{"compound": "amorphous oxide of In and Ga in the atomic ratio 1:2", "system": "Ga atom (bonded to 5 O at 1.87 to 2.03 Å), quenched structure 7, no defects", "method": "LAK on r²SCAN geometries", "remark": "such values missed their lab check; a learned potential made the glass", "⁷¹Ga quadrupolar coupling constant C_Q [MHz]": 11.5}
{"compound": "Ga2O3 in the amorphous phase", "system": "Ga atom (bonded to 5 O; 3.79 Å from the defect) at interstitial H (charge +1; as a hydroxyl; nearest metals Ga at 2.3 Å, Ga at 2.3 Å, Ga at 2.5 Å, Ga at 2.5 Å and Ga at 3.1 Å)", "method": "HSE06 on r²SCAN geometries", "remark": "such values missed their lab check; a learned potential made the glass", "⁷¹Ga quadrupolar coupling constant C_Q [MHz]": 8.2}
{"compound": "amorphous oxide of Ga and Zn in the atomic ratio 1:1", "system": "Ga atom (with a share of the trapped electrons; neighbours O at 1.82, 1.90 and 2.00 Å; nearest metal Zn at 2.39 Å; 1.39 Å from the defect) at an O vacancy (charge 0; the missing O was bonded to 2 Ga and 1 Zn; nearest metals Ga at 1.4 Å, Zn at 1.8 Å, Ga at 2.0 Å, Zn at 3.1 Å and Zn at 3.2 Å)", "method": "HSE06 on r²SCAN geometries", "remark": "such values missed their lab check; a learned potential made the glass", "⁷¹Ga quadrupolar coupling constant C_Q [MHz]": -34.6, "EFG asymmetry parameter η": 0.46}
{"compound": "amorphous oxide with a metal composition of In:Ga:Zn = 1:4:1", "system": "Ga atom (bonded to 5 O at 1.88 to 2.16 Å), quenched structure 5, no defects", "method": "r²SCAN with semicore states", "remark": "such values missed their lab check; a learned potential made the glass", "⁷¹Ga quadrupolar coupling constant C_Q [MHz]": -17.3}